Simulation summary

Crystal & Symmetry & Case & Theory & Result \\
\hline
Cu₃AsSeS₃ & Cm & - & HSE06 + SOC & thermoelectric power of the undoped crystal along its lowest-resistivity direction at room temperature 274 μV/K; thermoelectric power of the undoped crystal along its lowest-resistivity direction at 600 K 108 μV/K; thermoelectric power of the undoped crystal along its lowest-resistivity direction at 900 K 73 μV/K; S (undoped, second-best conducting axis, 300 K) -321 μV/K; S (undoped, second-best conducting axis, 600 K) -183 μV/K; S (undoped, second-best conducting axis, 900 K) -100 μV/K \\
GeV₂O₄F₂ & Pnma & - & r²SCAN+U & ΔHf -2.56 eV per atom \\
Ag₂CdSiTe₄ & I4̄2m & free carriers (electrons) & HSE06 + SOC & S at carrier concentration 1e+18 cm⁻³ and T = 600 K -335 μV/K; S at carrier concentration 1e+19 cm⁻³ and T = 600 K -177 μV/K; S at carrier concentration 1e+20 cm⁻³ and T = 600 K -109 μV/K \\
W₃MoSe₈ (tungsten molybdenum selenide) & P6̄m2 & - & r²SCAN and r²SCAN+rVV10 & largest electro-optic tensor element rij 0.10 pm/V; (n³r)_max 5.54 pm/V; maximum electro-optic figure of merit n³r/ε (ε along the field) 0.37 pm/V \\